When Laves phase CsBi2 is calculated with LDA, the volume is 37 Å³/atom. When CdBi2 (P6/mmm) is calculated with PET-OMAD-S (machine-learned potential), the formation energy is 0.1 eV/atom. We ran r²SCAN on W2S3Se (P3m1) and found that its computed smallest direct gap is 1.554 eV. We ran GGA-PBEsol on TiNbCo4 (Pmma) and found that its magnetic moment is 0.1 μB/atom.